Simulation summary

amorphous SiO2 with one OH group per six Si atoms (Si36O75H6 model), reaction Si-O + HF → Si-F + H-O of one molecule with one Si-O bond, in the activated complex for reaction at Si in 4-fold O coordination, cleaving a typical 1.61 Å bond to O that links 2 Si at an angle of 156° by r2SCAN+rVV10 (remark: the glass is a bond-switching model; the attacked bond doesn't fully break) -> distance from the attacked Si to the leaving O 1.79 Å, distance from the attacked Si to the molecule's F 1.94 Å, distance from the molecule's F to the transferred H 1.41 Å, distance from the leaving O to the transferred H 1.04 Å
carbon-doped oxide (SiCOH) with one CH3 per Si (amorphous Si22C22O33H66 model), reaction Si-O + H2 → Si-H + H-O of one molecule with one Si-O bond, at one 1.63 Å bond picked for a low product, with the attacked Si bonded to 3 O and 1 C, and the leaving O to 2 Si at an angle of 135° to the bond, in the product by r2SCAN+rVV10 (remark: the glass is a bond-switching model) -> distance from the attacked Si to the leaving O 3.66 Å, distance from the attacked Si to the molecule's attacking H 1.48 Å, distance from the molecule's attacking H to the transferred H 3.01 Å, distance from the leaving O to the transferred H 0.97 Å
amorphous phase of Si2N2O, reaction Si-O + HCl → Si-Cl + H-O of one molecule with one Si-O bond, product of attack on Si bonded to 2 O and 2 N at one representative 1.63 Å bond, displacing O bonded to 2 Si at 135° to that bond by r2SCAN+rVV10 (remark: a learned potential made the glass; the molecule splits at another bond first) -> distance from the attacked Si to the leaving O 2.87 Å, distance from the attacked Si to the molecule's Cl 2.02 Å, distance from the molecule's Cl to the transferred H 3.16 Å, distance from the leaving O to the transferred H 0.98 Å
SiOCN (amorphous, 11 at% H, model formula Si40O40N18C10H14), reaction Si-O + H2O → Si-OH + H-O of one molecule with one Si-O bond, molecule alongside, prior to cleavage of one 1.65 Å bond selected for a low saddle-point energy, between the attacked Si (bonded to 2 O, 2 N) and the leaving O (bonded to 2 Si, bond angle 134°) by r2SCAN+rVV10 (remark: the glass is a bond-switching model) -> distance from the attacked Si to the leaving O 1.65 Å, distance from the attacked Si to the molecule's O 3.65 Å, distance from the molecule's O to the transferred H 0.97 Å, distance from the leaving O to the transferred H 2.55 Å
amorphous phase of Si4O5N2, reaction Si-O + HF → Si-F + H-O of one molecule with one Si-O bond, reactant complex at a single typical site: bond length 1.61 Å, Si under attack with 2 O and 2 N neighbors, departing O with 2 Si neighbors and a bond angle of 167° by r2SCAN+rVV10 (remark: a learned potential made the glass) -> distance from the attacked Si to the leaving O 1.62 Å, distance from the attacked Si to the molecule's F 2.74 Å, distance from the molecule's F to the transferred H 0.96 Å, distance from the leaving O to the transferred H 4.78 Å
OSG network (SiCOH) of composition Si30C10O55H30 with a third as many CH3 groups as silicon atoms, reaction Si-O + HCl → Si-Cl + H-O of one molecule with one Si-O bond, at one 1.63 Å bond picked for a low product, with the attacked Si bonded to 3 O and 1 C, and the leaving O to 2 Si at an angle of 151° to the bond, with the molecule beside it, before it reacts by r2SCAN+rVV10 (remark: the glass is a bond-switching model) -> distance from the attacked Si to the leaving O 1.66 Å, distance from the attacked Si to the molecule's Cl 3.67 Å, distance from the molecule's Cl to the transferred H 1.30 Å, distance from the leaving O to the transferred H 1.79 Å
a-SiOC (9 at.% C, H-free, Si42C10O64 supercell), reaction Si-O + HF → Si-F + H-O of one molecule with one Si-O bond, at one 1.68 Å bond picked for a low product, with the attacked Si bonded to 3 O and 1 C, and the leaving O to 2 Si at an angle of 125° to the bond, in the product by r2SCAN+rVV10 (remark: the glass is a bond-switching model) -> distance from the attacked Si to the leaving O 3.61 Å, distance from the attacked Si to the molecule's F 1.59 Å, distance from the molecule's F to the transferred H 1.86 Å, distance from the leaving O to the transferred H 0.96 Å
amorphous phase of Zn2SiO4, reaction Si-O + HF → Si-F + H-O of one molecule with one Si-O bond, at one 1.63 Å bond picked as typical, with the attacked Si bonded to 4 O, and the leaving O to 1 Si and 2 Zn at angles of 122° and 129° to the bond, in the product by r2SCAN+rVV10 (remark: a learned potential made the glass; other bonds change too) -> distance from the attacked Si to the leaving O 3.21 Å, distance from the attacked Si to the molecule's F 1.61 Å, distance from the molecule's F to the transferred H 2.21 Å, distance from the leaving O to the transferred H 0.98 Å
amorphous phase of La2Si2O7, reaction Si-O + H2O → Si-OH + H-O of one molecule with one Si-O bond, at one 1.6 Å bond picked as typical, with the attacked Si bonded to 4 O, and the leaving O to 1 Si and 2 La at angles of 124° and 134° to the bond, with the molecule beside it, before it reacts by r2SCAN+rVV10 (remark: a learned potential made the glass; other bonds change too) -> distance from the attacked Si to the leaving O 1.60 Å, distance from the attacked Si to the molecule's O 3.71 Å, distance from the molecule's O to the transferred H 1.00 Å, distance from the leaving O to the transferred H 1.68 Å
amorphous SiO2, reaction Si-O + HCl → Si-Cl + H-O of one molecule with one Si-O bond, at one 1.61 Å bond picked as typical, with the attacked Si bonded to 4 O, and the leaving O to 2 Si at an angle of 158° to the bond, at the transition state by r2SCAN+rVV10 (remark: a learned potential made the glass) -> distance from the attacked Si to the leaving O 1.94 Å, distance from the attacked Si to the molecule's Cl 2.23 Å, distance from the molecule's Cl to the transferred H 2.03 Å, distance from the leaving O to the transferred H 0.99 Å
SiOₓ glass (x = 1.5, simulated as Si44O66), reaction Si-O + H2O → Si-OH + H-O of one molecule with one Si-O bond, encounter complex before reaction at one typical 1.6 Å bond, first shell of attacked Si: 4 O, of departing O: 2 Si, angle at O 156° by r2SCAN+rVV10 (remark: the glass is a bond-switching model) -> distance from the attacked Si to the leaving O 1.63 Å, distance from the attacked Si to the molecule's O 2.04 Å, distance from the molecule's O to the transferred H 0.98 Å, distance from the leaving O to the transferred H 2.36 Å
amorphous HfSiO4, reaction Si-O + H2O → Si-OH + H-O of one molecule with one Si-O bond, at one 1.68 Å bond picked for a low product, with the attacked Si bonded to 4 O, and the leaving O to 2 Si at an angle of 130° to the bond, with the molecule beside it, before it reacts by r2SCAN+rVV10 (remark: a learned potential made the glass; other bonds change too) -> distance from the attacked Si to the leaving O 1.69 Å, distance from the attacked Si to the molecule's O 3.12 Å, distance from the molecule's O to the transferred H 0.97 Å, distance from the leaving O to the transferred H 2.43 Å
organosilicate glass (SiCOH) with 25% of its bridges as Si-CH2-Si (Si32C16O48H32 model), reaction Si-O + H2O → Si-OH + H-O of one molecule with one Si-O bond, once the molecule has reacted with one 1.63 Å bond chosen for a low TS, where the attacked Si had bonds to 3 O and 1 C, and the leaving O to 2 Si with a bond angle of 138° by r2SCAN+rVV10 (remark: the glass is a bond-switching model) -> distance from the attacked Si to the leaving O 3.61 Å, distance from the attacked Si to the molecule's O 1.63 Å, distance from the molecule's O to the transferred H 1.60 Å, distance from the leaving O to the transferred H 0.98 Å
borosilicate glass with four B to 15 Si (modelled as Si30B8O72), reaction Si-O + HF → Si-F + H-O of one molecule with one Si-O bond, at one 1.61 Å bond picked as typical, with the attacked Si bonded to 4 O, and the leaving O to 2 Si at an angle of 148° to the bond, in the product by r2SCAN+rVV10 (remark: the glass is a bond-switching model) -> distance from the attacked Si to the leaving O 2.83 Å, distance from the attacked Si to the molecule's F 1.58 Å, distance from the molecule's F to the transferred H 3.19 Å, distance from the leaving O to the transferred H 0.97 Å
amorphous MgSiO3, reaction Si-O + NH3 → Si-NH2 + H-O of one molecule with one Si-O bond, at one 1.65 Å bond picked for a low transition state, with the attacked Si bonded to 4 O, and the leaving O to 1 Si and 2 Mg at angles of 93° and 113° to the bond, in the product by r2SCAN+rVV10 (remark: a learned potential made the glass; other bonds change too) -> distance from the attacked Si to the leaving O 3.30 Å, distance from the attacked Si to the molecule's N 1.77 Å, distance from the molecule's N to the transferred H 2.89 Å, distance from the leaving O to the transferred H 0.96 Å
carbon-doped oxide (SiCOH) with two CH3 for every three Si (amorphous Si27C18O45H54 model), reaction Si-O + HBr → Si-Br + H-O of one molecule with one Si-O bond, transition state of the attack on Si with 3 O and 1 C neighbours, at one 1.65 Å bond chosen for a low-lying TS, the departing O joined to 2 Si at 127° to the bond by r2SCAN+rVV10 (remark: the glass is a bond-switching model) -> distance from the attacked Si to the leaving O 2.01 Å, distance from the attacked Si to the molecule's Br 2.52 Å, distance from the molecule's Br to the transferred H 2.18 Å, distance from the leaving O to the transferred H 0.98 Å
phosphosilicate glass with one P to eight Si (modelled as Si32P4O74), reaction Si-O + HF → Si-F + H-O of one molecule with one Si-O bond, at one 1.62 Å bond picked as typical, with the attacked Si bonded to 4 O, and the leaving O to 2 Si at an angle of 148° to the bond, in the product by r2SCAN+rVV10 (remark: the glass is a bond-switching model) -> distance from the attacked Si to the leaving O 2.91 Å, distance from the attacked Si to the molecule's F 1.59 Å, distance from the molecule's F to the transferred H 2.93 Å, distance from the leaving O to the transferred H 0.97 Å
amorphous Na2Si2O5, reaction Si-O + H2O → Si-OH + H-O of one molecule with one Si-O bond, at one 1.56 Å bond picked as typical, with the attacked Si bonded to 4 O, and the leaving O to 1 Si and 3 Na at angles of 112°, 113° and 144° to the bond, in the product by r2SCAN+rVV10 (remark: a learned potential made the glass; other bonds change too; the attacked bond doesn't fully break) -> distance from the attacked Si to the leaving O 1.73 Å, distance from the attacked Si to the molecule's O 1.72 Å, distance from the molecule's O to the transferred H 2.31 Å, distance from the leaving O to the transferred H 1.00 Å
amorphous phase of Al2SiO5, reaction Si-O + HF → Si-F + H-O of one molecule with one Si-O bond, at one 1.7 Å bond picked as typical, with the attacked Si bonded to 4 O, and the leaving O to 2 Si and 1 Al at angles of 92° and 139° to the bond, in the product by r2SCAN+rVV10 (remark: a learned potential made the glass; other bonds change too) -> distance from the attacked Si to the leaving O 3.30 Å, distance from the attacked Si to the molecule's F 1.85 Å, distance from the molecule's F to the transferred H 1.49 Å, distance from the leaving O to the transferred H 0.99 Å
fluorosilicate glass (SiOF) with 7 atomic percent fluorine (model composition Si36F8O68), reaction Si-O + HF → Si-F + H-O of one molecule with one Si-O bond, encounter complex before reaction at one typical 1.62 Å bond, first shell of attacked Si: 4 O, of departing O: 2 Si, angle at O 150° by r2SCAN+rVV10 (remark: the glass is a bond-switching model) -> distance from the attacked Si to the leaving O 1.64 Å, distance from the attacked Si to the molecule's F 3.58 Å, distance from the molecule's F to the transferred H 0.96 Å, distance from the leaving O to the transferred H 1.64 Å
borophosphosilicate glass with three B and two P to 14 Si (modelled as Si28B6P4O75), reaction Si-O + NH3 → Si-NH2 + H-O of one molecule with one Si-O bond, at one 1.63 Å bond picked for a low transition state, with the attacked Si bonded to 4 O, and the leaving O to 1 P and 1 Si at an angle of 151° to the bond, in the product by r2SCAN+rVV10 (remark: the glass is a bond-switching model) -> distance from the attacked Si to the leaving O 3.22 Å, distance from the attacked Si to the molecule's N 1.74 Å, distance from the molecule's N to the transferred H 1.51 Å, distance from the leaving O to the transferred H 1.06 Å
amorphous phase of Hf2Si2O5N2, reaction Si-O + HF → Si-F + H-O of one molecule with one Si-O bond, at one 1.64 Å bond picked for a low transition state and for a low product, with the attacked Si bonded to 3 O and 1 N, and the leaving O to 1 Si and 2 Hf at angles of 90° and 138° to the bond, in the product by r2SCAN+rVV10 (remark: a learned potential made the glass; other bonds change too; the attacked bond doesn't fully break) -> distance from the attacked Si to the leaving O 1.74 Å, distance from the attacked Si to the molecule's F 1.91 Å, distance from the molecule's F to the transferred H 2.18 Å, distance from the leaving O to the transferred H 0.97 Å